First-principles data

In2O3 with an amorphous structure, In atom (neighbours O at 2.07, 2.12, 2.17, 2.19 and 2.20 Å; nearest metal In at 3.19 Å; 3.43 Å from the defect) at an O vacancy (charge +1; the missing O was bonded to 4 In; nearest metals In at 2.0 Å, In at 2.2 Å, In at 2.3 Å, In at 2.7 Å and In at 3.4 Å)
functional: HSE06 on r2SCAN geometries
remark: not checked against measurements; a learned potential made the glass; it may ionize in a larger cell; this method's Ga and In couplings were 30 to 70% too small in two measured radicals; the isotropic part lacks core polarization; this form is never the stable one in HSE06
isotropic ¹¹⁵In HFCC: 128 MHz
smallest-magnitude principal value of the ¹¹⁵In hyperfine tensor: 127 MHz
A_mid(¹¹⁵In) (hyperfine principal value of intermediate magnitude): 128 MHz
principal value of A(¹¹⁵In) with the largest magnitude: 130 MHz

InGaZnO4 quenched into the amorphous state at 270 K ps⁻¹, metal with the most spin at an O vacancy holding one H (charge 0; with one electron trapped on metals)
functional: LAK on r2SCAN geometries
remark: not checked against measurements; a learned potential made the glass; the isotropic part lacks core polarization; such forms are almost never the stable ones; some sites may ionize in a larger cell; some sites aren't minima in HSE06
isotropic ¹¹⁵In hyperfine coupling (mean over 8 sites where that is In): 5388 MHz
Fermi-contact term of the ¹¹⁵In hyperfine interaction (lowest value among 8 sites where that atom is In): 3195 MHz
A_iso(¹¹⁵In) (max. of 8 sites where that metal is In): 7379 MHz
scatter (1σ) of the isotropic ¹¹⁵In hyperfine coupling (over 8 sites where that is In): 1380 MHz
isotropic ¹¹⁵In hyperfine coupling (mean over the 3 sites where it's bonded to 3 O): 5351 MHz
isotropic ¹¹⁵In hyperfine coupling (mean over the 3 sites where it's bonded to 4 O): 6512 MHz

a-InGaZnO (In:Ga:Zn = 3:1:1), In atom (neighbours O at 2.07, 2.11, 2.13, 2.16 and 2.22 Å; nearest metal In at 3.25 Å; 3.79 Å from the defect) at an O vacancy (charge +1; the missing O was bonded to 1 In and 3 Zn; nearest metals In at 2.1 Å, Zn at 2.2 Å, Zn at 2.5 Å, Zn at 2.7 Å and Zn at 3.3 Å)
functional: r2SCAN
remark: not checked against measurements; a learned potential made the glass; it may ionize in a larger cell; this method's Ga and In couplings were 30 to 70% too small in two measured radicals; the isotropic part lacks core polarization; this form is never the stable one in HSE06
isotropic ¹¹⁵In HFCC: 178 MHz
smallest-magnitude principal value of the ¹¹⁵In hyperfine tensor: 177 MHz
A_mid(¹¹⁵In) (hyperfine principal value of intermediate magnitude): 177 MHz
principal value of A(¹¹⁵In) with the largest magnitude: 181 MHz

a-InGaZnO (In:Ga:Zn = 1:3:6), In atom (neighbours O at 2.05, 2.09, 2.14, 2.18 and 2.20 Å; nearest metal Zn at 2.92 Å; 5.15 Å from the defect) at an O vacancy (charge +1; the missing O was bonded to 1 In, 2 Ga and 1 Zn; nearest metals Ga at 1.7 Å, Zn at 2.2 Å, In at 2.6 Å, Ga at 2.8 Å and Ga at 3.1 Å)
functional: HSE06 on r2SCAN geometries
remark: not checked against measurements; a learned potential made the glass; this method's Ga and In couplings were 30 to 70% too small in two measured radicals; the isotropic part lacks core polarization; this form is never the stable one in HSE06
isotropic ¹¹⁵In HFCC: 51.2 MHz
smallest-magnitude principal value of the ¹¹⁵In hyperfine tensor: 48.9 MHz
A_mid(¹¹⁵In) (hyperfine principal value of intermediate magnitude): 49.3 MHz
principal value of A(¹¹⁵In) with the largest magnitude: 55.3 MHz